DFT results

crystal, symmetry, system, theory, remark, result
VCr3, Cmcm, "(001) surface, 6.0 Å film", HSE, doubtful: it includes the strain energy of another functional's geometry, surface energy per unit area 3.75 J m⁻²
Li2SnF6, P42/mnm, "(001) surface, 4.6 Å film", GGA-PBEsol, -, ionization potential (IP) 8.69 eV
InBiS, C2/m, "two-dimensional (2D) nanosheet, 2 layers", HSE06+D3, -, cleaving energy 0.25 J m⁻²
YScSe₂, R3̄m, "substitutional S on the Se site (S_Se), 1 in 14", LDA, doubtful: it includes the strain energy of another functional's geometry, ΔE_sub -0.92 eV
SrAu₂SnSe₄(010), I222, 11.8 Å film, r²SCAN, -, computed bandgap 1.49 eV
La₂Rh₂Pd(100), P4/mbm, 11.0 Å film, r²SCAN, -, D(E) averaged from about 0.2 eV below to about 0.2 eV above EF 0.375 states/eV per atom
Sr4Ni4Sn2Si3Ge3, Cm, -, SevenNet-0 (machine-learned potential), -, bulk modulus K 69 GPa
Rb₂LiCdF₆, Fm3̄m, -, LDA, -, D(E) averaged from about 0.4 eV below to about 0.4 eV above EF 0.601 states/eV per atom
CsPd₂F₅, C2/c, "neutral F vacancy (V_F) (site 2 of 2), 32-atom cell", HSE, -, D(E) averaged from about 0.4 eV below to about 0.4 eV above EF 0.188 states/eV per atom
InGa₄P₄Sb(100), Imm2, 6.0 Å film, r²SCAN, -, surface energy per unit area 0.74 J m⁻²
WRu₃Si₂, P4/mmm, "substitutional Ge on the Si site (Ge_Si), 5.56% Ge", r²SCAN, doubtful, D(E) averaged from about 0.4 eV below to about 0.4 eV above EF 0.395 states/eV per atom
Ta₃NbCo₈, P4̄m2, "substitutional Zr on the Ta site (Zr_Ta) (next to 12 Co and 4 Ta), 1 in 6", r²SCAN, -, lattice parameter along the a axis 4.795 angstrom; unit-cell parameter c 6.787 angstrom; average distance from the dopant site to its 16 nearest neighbors 2.866 angstrom; volumetric strain based on volume per atom 1.051 %